Calculated properties

| Compound | Symmetry | Functional | Result |
|---|---|---|---|
| AuInHfF6 | No. 69 | r²SCAN | volume per atom 15.4 Å3/atom |
| Cu2AuGe | No. 51 | r²SCAN | ρ_calc 10.42 g/cm^3; ΔE vs. competing phases 29 meV per atom; cohesive energy 3.78 eV/atom |